La4Ag3Au2 (P-3m1, trigonal) by DFT-r2SCAN => electronic density of states N(EF) with SO coupling 0.73 per eV per atom